H-saturated Si(100)-2×1 (two H per dimer, one on each Si), band of the twist of CH2 bonded to C and Si (mixed with the rock of CH3 bonded to C; the lower in wavenumber of 2 such; one mode per cell) at the reacting site after the step Si-H* + Si(nPr)Cl3 → Si-Si(nPr)Cl2* + HCl, 1.2 nm² cell
functional: DFT (PBEsol)
remark: the product may have lower forms
band position (harmonic approximation): 962 cm-1